Computed values

PET-OMAD-S (machine-learned potential) run on Zr3VC2N2 [P-6m2] finished: VRH shear modulus G = 142.5 GPa, isotropic Young's modulus in the Voigt–Reuss–Hill (VRH) scheme = 357.3 GPa, elastic constant C11 = 433.5 GPa, elastic constant C12 = 127.1 GPa, elastic constant C13 = 163.3 GPa, elastic constant C33 = 401.5 GPa
r²SCAN run on SnGe3S2Se2 [R3m, rhombohedral], -0.5% (0001) biaxial strain (remark: doubtful: it relaxed to a cell whose proportions differ from the given one's by over 8%) finished: strain energy E_s = 0.195 meV atom⁻¹, avg. in-plane stress (+ = tension) = -0.253 GPa